Formula, Space group, System, Theory, Result, measured
RuCu3Al3, R3m, -1% [11-20] uniaxial strain, PBEsol, density of states N(E) averaged over approximately E_F ± 0.2 eV 0.555 states/eV per atom; E_strained − E_unstrained 0.472 meV per atom; uniaxial stress (tension positive) -1.192 GPa, -
Ru3Pt, Imm2, -, LDA, density of states N(E) averaged over approximately E_F ± 0.2 eV 1.088 states/eV per atom; average band velocity magnitude at E_F 3.865 10⁵ m/s, -
ThCr2Si2-type BaNi2As2, -, -, PBEsol, density of states N(E) averaged over approximately E_F ± 0.2 eV 0.752 states/eV per atom, -
HfNbMn3Ge4, Fmm2, -, BEEF-vdW, density of states N(E) averaged over approximately E_F ± 0.2 eV 0.564 states/eV per atom; spin polarisation near the Fermi level 4.19 %; largest single-site spin moment (m_max) 1.970 Bohr magnetons, -
Sn2SeTe, P21/m, on the lattice of Ge2SeTe, LDA, density of states N(E) averaged over approximately E_F ± 0.2 eV 0.174 states/eV per atom, -
MnPt7, I4/mmm, -, OFR2, density of states N(E) averaged over approximately E_F ± 0.2 eV 1.090 states/eV per atom; spin polarisation near the Fermi level 19.84 %; largest single-site spin moment (m_max) 3.822 Bohr magnetons, -
Mg5NiIn, P4/mmm, +1.5% equibiaxial strain in (001), N12, density of states N(E) averaged over approximately E_F ± 0.2 eV 0.382 states/eV per atom; mean in-plane stress (negative in compression) 1.020 GPa, -
Ti3Ir2NiPb2Si, Amm2, -, r²SCAN, density of states N(E) averaged over approximately E_F ± 0.2 eV 0.652 states/eV per atom, -
Co4Ga, I4/m, -3.6% equibiaxial strain in (001), LDA, density of states N(E) averaged over approximately E_F ± 0.2 eV 1.382 states/eV per atom; spin polarisation near the Fermi level -52.38 %; largest single-site spin moment (m_max) 1.176 Bohr magnetons; MAE (positive for easy axis) 0.105 meV per atom; magneto-crystalline anisotropy energy (MAE) per volume (positive values favour an easy axis) 1.668 MJ/m³; orbital magnetic moment of the most magnetic element 0.057 Bohr magnetons, -
NiFe, Pm-3m, -, PBEsol, density of states N(E) averaged over approximately E_F ± 0.2 eV 1.588 states/eV per atom; average band velocity magnitude at E_F 2.633 10⁵ m/s; spin polarisation near the Fermi level -78.92 %; largest single-site spin moment (m_max) 2.768 Bohr magnetons; E − E(P42/mmc) 145.9 meV per atom, "Fe0.5Ni0.5 (alloy, Fm-3m): ordered moment = 2.54 μB (single crystal, for Fe, 300 K, disordered, neutron scattering)"
VTi2Si2C5, P3m1, +1.5% equibiaxial strain in (11-20), PBEsol, density of states N(E) averaged over approximately E_F ± 0.2 eV 0.516 states/eV per atom; spin polarisation near the Fermi level 17.48 %; largest single-site spin moment (m_max) 0.220 Bohr magnetons; E_strained − E_unstrained 5.347 meV per atom; mean in-plane stress (negative in compression) 5.053 GPa, -
Sc2Si3Ge, Pm, -, r2SCAN+SOC, density of states N(E) averaged over approximately E_F ± 0.2 eV 0.354 states/eV per atom, -